## the gas-phase silylation Rh(hfac)(CO)2 + SiHCl3 → Rh(SiCl3)(CO)2 + Hhfac, Hhfac: hexafluoroacetylacetone (enol), hfac: hexafluoroacetylacetonate
ωB97X-D3(BJ) results
Rh-O distance (reacting bond in the first reactant): 2.05 Å
Rh-O Mayer bond order (reacting bond in the first reactant): 0.74
Hirshfeld charge on the Rh in the first reactant: 0.25 e
H-Si distance (reacting bond in the second reactant): 1.47 Å
H-Si Mayer bond order (reacting bond in the second reactant): 0.94

## intermediate of the gas-phase ligand exchange Rh(C2H4)2(acac) + GeH4 → RhH(C2H4)2 + GeH3OC(CH3)(CHC(CH3)(O)), singlet, whose only reacting bonds are the old Rh-O and the new Rh-H; acac: acetylacetonate
ωB97X-D3(BJ) results
Rh-O distance (bond that the reaction breaks): 2.05 Å
Rh-O Mayer bond order (bond that the reaction breaks): 0.78
Ge-H distance (bond that the reaction breaks): 2.57 Å
Ge-H Mayer bond order (bond that the reaction breaks): 0.07
Rh-H distance (bond that the reaction forms): 1.54 Å
Rh-H Mayer bond order (bond that the reaction forms): 0.86